GGA-PBE run on HfV2O6 [C222], spins alternating (110) planes finished: magnetization M = 0.0 μB per atom
CHGNet 0.3.0 (machine-learned potential) run on rhombohedral hafnium vanadium oxide (HfVO4) [R-3m, rhombohedral] finished: mean atomic volume = 10 Å³/atom
r²SCAN+SOC run on B2 MgSc [Pm-3m, cubic] finished: theoretical bandgap = 0.0 eV
GGA-PBEsol run on CuGaCl4 [Cmmm], at 6 GPa finished: cell parameter a = 7.688 angstrom, lattice parameter b = 8.138 angstrom, c-axis length = 3.493 angstrom, density = 4.180 g/cm3, average distance from each atom to its closest neighbor = 2.329 angstrom, shortest Cu–X distance (X in the first shell) = 2.342 angstrom
GGA-PBEsol run on monoclinic copper gallium aluminum oxide (Cu2GaAlO4) [C2/m, monoclinic] finished: CBM effective mass = 0.53 m_e
SevenNet-l3i5 (machine-learned potential) run on tetragonal lithium bismuth chromium oxide (LiBiCr4O8) [I-4m2, tetragonal] (remark: doubtful) finished: mean atomic volume = 12 Å³/atom
GGA-PBEsol run on Rh3Si2 [P-3m1], -3% biaxial strain in the (10-10) plane finished: DOS within ~0.2 eV of EF = 0.226 states/eV per atom, E(ε) − E(0) = 27.06 meV atom⁻¹, mean biaxial stress (tension positive) = -10.66 GPa
PBE+D3(BJ) run on Bi2Pd [I4/mmm], +1.2% biaxial strain in the (001) plane finished: DOS within ~0.2 eV of EF = 0.392 states/eV per atom, mean Fermi velocity ⟨vF⟩ = 8.882 10⁵ m/s, E(ε) − E(0) = 2.147 meV atom⁻¹, mean biaxial stress (tension positive) = 1.280 GPa